First-principles data

a Ge dangling bond (backed by two Ge and one Si) near the interface of SiO2 on relaxed Si0.25Ge0.75(001), 0.5 Å into the Si0.25Ge0.75 from interface 2 | r2SCAN meta-GGA (remark: one site in one model; shallow levels aren't counted) | sole stable charge state within the Si<sub>0.25</sub>Ge<sub>0.75</sub> band gap -1 e